First-principles data

When a Ga atom (with a share of the trapped electrons; neighbours O at 1.85, 1.98, 2.03 and 2.05 Å; nearest metal Ga at 2.55 Å; 2.21 Å from the defect) at an O vacancy holding one H (charge -1; as H on metal; the missing O was bonded to 3 Ga; nearest metals Ga at 2.1 Å, Ga at 2.2 Å, Ga at 2.3 Å, Ga at 3.1 Å and Ga at 3.7 Å) in a-InGaO (In:Ga = 1:5) is calculated with r2SCAN (remark: not checked against measurements; a learned potential made the glass; metals trap two of the electrons, and in HSE06 such forms are almost never as stable as charge +1; includes a lasting rearrangement of the glass; without the cell's charged background, about 0.2 eV higher per unit of positive charge; with the core hole its sign may differ), the initial-state Ga 1s binding-energy shift (relative to its element's mean in the defect-free film) is -0.01 eV and the initial-state Ga 1s binding-energy shift (relative to the same atom without the defect) is 0.05 eV.
We ran r2SCAN+rVV10 on the reaction Hf-O + NH3 → Hf-NH2 + H-O of one molecule with one Hf-O bond in HfO2 (amorphous) (at one 2.04 Å bond picked as typical, with the attacked Hf bonded to 6 O, and the leaving O to 3 Hf at angles of 103° and 140° to the bond) (remark: barely checked against measurements; a learned potential made the glass; other bonds change too; probably about 0.2 eV too low, to judge by coupled cluster on molecules; the search is unsure in glasses with a metal; the attacked bond doesn't fully break; counted from a lower form of the glass) and found that its transition-state energy (relative to the free gas and the empty glass) is 2.69 eV.